Crystal & Symmetry & Functional & Bulk modulus [GPa] \\
\hline
Cs2AgH3 & C2/c & r²SCAN & 11 \\